First-principles data

When an unsupported monoclinic θ-Al$_2$O$_3$(001) film (C2/m, 4 cation layers) (clean slab, indexed to a 11.8 × 2.9 × 5.6 Å bulk cell) is calculated with r2SCAN on r2SCAN+rVV10 geometries (remark: not checked against measurements; it may have no barrier to the lower form; only metastable), the E$_{surf}$ (mean of both faces) is 2.53 J/m^2, the energy relative to the bulk α (corundum, R-3c) phase is 730.2 meV per cation and the absolute difference in E$_{vac}$ between the top and bottom surfaces is 0.00 eV.
When a Ga atom (with a share of the trapped electrons; neighbours O at 1.84, 1.93 and 1.95 Å; nearest metal Zn at 2.40 Å; 3.74 Å from the defect) at an O vacancy holding one H (charge -1; as H on metal; the missing O was bonded to 1 Ga and 3 Zn; nearest metals Ga at 1.7 Å, Zn at 1.8 Å, Zn at 2.1 Å, Ga at 3.7 Å and In at 3.7 Å) in a-InGaZnO$_4$ at a low density of 4.75 g/cm³ is calculated with HSE06 ΔSCF on r2SCAN geometries (remark: not checked against measurements; a learned potential made the glass; it may ionize in a larger cell; metals trap two of the electrons, and in HSE06 such forms are almost never as stable as charge +1; without the cell's charged background, about 0.2 eV higher per unit of positive charge), the XPS chemical shift ΔE$_b$ of the Ga 2p level relative to its mean in the defect-free film is -1.07 eV.
We ran rev-vdW-DF2 on N2 adsorbed on Ru(0001) precovered with 7.9 CO per nm² (1.02 nm² cell) and found that its closest N(ads)–Ru(surf) contact is 2.02 Å and its intramolecular N–N bond length of the adsorbed species is 1.11 Å.
We ran transition-state theory on rev-vdW-DF2//r2SCAN+rVV10 on Mo(C6H6)2 adsorbed on a full inhibitor layer of bis(dimethylamino)dimethylsilane (bound by SiMe2(NMe2)2 → SiC6H17N2* + ½ H2; 2.0 per nm²), less one molecule per cell, on Mo (110), bare (lateral cell area 1.54 nm², under 10 Pa of gas) (remark: not checked against measurements; a structure isn't fully relaxed; its electronic state is in doubt; the inhibitors move aside, over an unknown barrier; with estimated vibrations) and found that its log10 of the equilibrium fractional coverage by the intact molecule at 250 °C, ignoring reactions is 0.0.
We ran ωB97M-V//ωB97X-D3(BJ) on gaseous TiF(OH)3 (name: fluorotrihydroxotitanium) (remark: not checked against measurements) and found that its VIE is 12.08 eV, its ionization energy (adiabatic) is 10.85 eV, its adiabatic electron affinity is 0.75 eV and its vertical detachment energy (VDE) of the anion is 1.66 eV.
When CH3C(CH3)O adsorbed on Ni(111) is calculated with rev-vdW-DF2, the ΔZPE_ads is 0.01 eV, the net Bader charge of the adsorbate is -0.45 e, the work function shift on adsorption at 1 adsorbate per 0.85 nm² is -0.77 eV and the wavenumber of the stiffest harmonic adsorbate mode is 3023 cm-1.
When an In atom (bonded to 6 O; 2.82 Å from the defect) at an O vacancy holding two H (charge +2; as one H on metal and a hydroxyl; the missing O was bonded to 1 In, 1 Ga and 2 Zn; nearest metals Ga at 1.7 Å, Zn at 2.1 Å, Zn at 2.3 Å, In at 2.8 Å and Ga at 3.5 Å) in a-InGaZnO (In:Ga:Zn = 1:3:2) is calculated with HSE06 on r2SCAN geometries (remark: such values missed their lab check, which had only other elements; a learned potential made the glass), the C_Q(¹¹⁵In) is 393 MHz.
When H⁺ bonded to N at the 180° (11$\bar{2}$0) domain wall in wurtzite AlN ((11-20) armchair IDB, defect in the +1 charge state, 107 Å² of wall per defect, wall constrained to stay flat while moving) is calculated with HSE06 on r2SCAN+rVV10 geometries (remark: not checked against measurements; the defect partly reverses its neighbours; uncorrected for its images' field, which can attract the wall), the domain-wall step barrier through the defect, easier direction is 2.299 eV, the E$_a$ for the wall step through the defect, harder direction is 2.299 eV, the ΔE$_{barrier}$ for the DW to pass the defect, overall, easier direction is 2.488 eV and the overall energy barrier for the domain wall to pass the defect, harder direction is 2.489 eV.
When o-HfO$_2$ (Pca2₁, polar) ((101) orientation, -3% biaxial strain, uniform P reversal, SA pathway (O across the cation planes) via Pbcm) is calculated with HSE06 on r2SCAN+rVV10 geometries (remark: not checked against measurements), the polarization reversal barrier is 158.3 meV per formula unit.
We ran PBE0-D3(BJ) on the gas-phase reaction SnBr3 → SnBr2 + Br and found that its BDE at 298 K is 150.4 kJ/mol and its ΔrS(298 K, 1 bar) is 125 J/(mol K).
We ran RPBE//rev-vdW-DF2 on *SiClI$_3$ → *SiClI$_2$ + *I on the Co/Si-terminated CoSi(100) facet (remark: an adsorbate has partly split) and found that its barrier height from the adsorbed reactant to the transition state is 0.03 eV.
We ran B2GP-PLYP-D3(BJ)//ωB97X-D3(BJ) on the gas-phase ion-pair formation e⁻ + SeMe(CF3) → Se(CF3)⁻ + CH3⁺ + e⁻ (remark: not checked against measurements) and found that its minimum energy thermochemically required for the reaction at 0 K is 9.62 eV.
When O-vacancy defect in an a-Ga-Zn-O film composition of Ga:Zn = 1:2 (atomic) (independent structural model 1 with 156 atoms) is calculated with HSE06 + transition-state theory with r2SCAN prefactors (remark: a learned potential made the glass; not checked against measurements), the log10 of the defect diffusion coefficient in cm²/s for charge state +2 at 100 °C is -20.9, the log10 of the defect diffusion coefficient in cm²/s for charge state +2 at 200 °C is -16.7, the log10 of the defect diffusion coefficient in cm²/s for charge state +2 at 300 °C is -14.1 and the log10 of the defect diffusion coefficient in cm²/s for charge state +2 at 400 °C is -12.2.
We ran r2SCAN meta-GGA on P on Si's site at the perfect screw dislocation in SiC [F-43m] (Burgers vector 1/2⟨110⟩, line along ⟨110⟩, core structure: glide set, reconstructed with a double period, one defect per 12.3 Å of line) and found that its P nearest-neighbour distance at the dislocation core (q = +1) is 1.8 Å, its Löwdin charge on P at the dislocation core in charge state +1 is 0.89 e, its distance of the lowest-energy site from the dislocation core centre, charge state +1 is 1.0 Å and its Voronoi excess volume, before segregation, of its most favourable core site at charge +1 is 17.9 %.
We ran HSE06 hybrid DFT on interstitial germanium in zinc-blende GeSi (chemically ordered alloy, total spin moment of 0 μ_B in the +2 charge state and 1 μ_B in the +1 charge state) (remark: one charge is never the lowest (negative U)) and found that its trap level E$_t$ − E$_v$ (2+/1+) is 0.81 eV and its trap depth E$_c$ − E$_t$ (2+/1+) is 0.28 eV.
When the reaction Ru(tmm)(CO)3 → Ru(tmm)(CO)2* + CO* (Ru(tmm)(CO)3 = tricarbonyl(trimethylenemethane)ruthenium) at a full inhibitor layer of trichloro(propyl)silane (bound by Si(nPr)Cl3 → SiC3H7Cl2* + Cl*; 1.7 per nm²) on bare TiN(100) (1.78 nm² cell, gas at 10 Pa) is calculated with transition-state theory on r2SCAN+rVV10 (remark: not checked against measurements; from a constrained structure, not a true saddle; the product can fall back, so it assumes a further step that takes 1 s; with estimated vibrations), the lg(r$_{net}$ / s⁻¹) per site, competing pathways excluded, T = 150 °C is -7.5, the lg(r$_{net}$ / s⁻¹) per site, competing pathways excluded, T = 250 °C is -7.7 and the lg(r$_{net}$ / s⁻¹) per site, competing pathways excluded, T = 350 °C is -8.6.
When a free-standing (112) film of 16 cation layers cut from tetragonal (P42/nmc) Hf0.5Zr0.5O2 (indexed on a 3.6 × 3.6 × 5.2 Å cell, Hf and Zr in alternate planes, bare) is calculated with LDA on r2SCAN+rVV10 geometries (remark: not checked against measurements), the total energy of the corresponding bulk phase relative to the bulk m-phase (P21/c) is 84.7 meV per cation.
We ran r2SCAN meta-GGA on rhenium at the silicon position in beta-N$_4$Si$_3$ (lowest formation energy configuration for each q) (remark: the supercell may bias an open shell's anisotropy; not checked against measurements) and found that its biaxial strain coefficient of the formation energy, (001) plane, tensile strain positive, charge state q = 0 is -131 meV/%, its rate of change of the formation energy with uniaxial-stress tensile strain along [100], q = 0, lowest value over orientations is -101 meV/% and its strain derivative of the defect formation energy for uniaxial stress along [100] (tensile strain positive), charge state 0, maximum over defect orientations is 21 meV/%.
When Ir(CH2CHCCH2)Cp adsorbed on Ir(111) is calculated with RPBE//rev-vdW-DF2 (remark: the same calculation in rev-vdW-DF2 missed its lab check), the formation energy referenced to solid Ir and gas-phase CH$_4$ and H$_2$ is 10.72 eV.
When one H2 molecule on free-standing graphene with a single C vacancy (at the vdW adsorption minimum) is calculated with RPBE-D3(0) on r2SCAN+rVV10 geometries (remark: the molecule can also react with the sheet), the M$_{tot}$ (spin) is 1.96 μB.
We ran rev-vdW-DF2 on the band of the Si-O stretch of OH bonded to Si (mixed with the motion of the slab's own bonds; the higher in wavenumber of 2 such; one mode per cell) at the reacting site after the step O-SiH2I* + H2O → O-SiH2(OH)* + HI (earlier: SiH2I2 binds at O-H and loses I as HI) on Q³ α-cristobalite SiO$_2$(101) surface (4.9 SiOH nm⁻²) (cell covering 1.6 square nanometres) (remark: the product may have lower forms) and found that its d$_{avg}$ of the bonds involved in the stretching mode is 1.635 Å.
We ran HSE06 on r2SCAN geometries on germanium-doped R3m InGaZnO$_4$ with a dopant concentration of 3.1×10²¹ cm⁻³ (25% of the zinc sites) (ordered uncharged dopants in a crystal with separate gallium and zinc layers, r2SCAN-optimized lattice of the undoped material, spin-orbit effects ignored) (remark: not checked against measurements; the Fermi level is uncertain) and found that its electron Fermi energy referenced to the conduction band edge is 2.881 eV.
We ran ωB97X-D3(BJ) on gaseous TeO2F⁺ (singlet, rearranged, cation of: fluorodioxotellurium) and found that its ZPE is 0.217 eV.
When the aqueous cleavage of the Si-N bond of SiF3-NHSiH3 (a cluster model of silicon nitride) by water (helped by acetic acid) (3 further explicit waters, etchant at 1 mol/L, associative path) is calculated with LC-ωPBE-D3(BJ)/SMD//B3LYP-D4 (remark: this method missed its lab check), the complexation free energy at 25 °C (reactant complex minus separated reactants) is 21.8 kJ/mol, the Gibbs energy change from the separated reactants to the first intermediate (adduct) at 25 °C is 2.6 kJ/mol, the ΔG of the second intermediate vs. separated reactants (adduct, 25 °C) is 5.9 kJ/mol, the G(TS3, 2 H transfers) − ΣG(isolated reactants) at 25 °C is 16.0 kJ/mol, the relative Gibbs energy of intermediate 3 (adduct, 25 °C, separated reactants = 0) is -17.8 kJ/mol and the Gibbs free energy of the product complex relative to the separated reactants at 25 °C is -48.2 kJ/mol.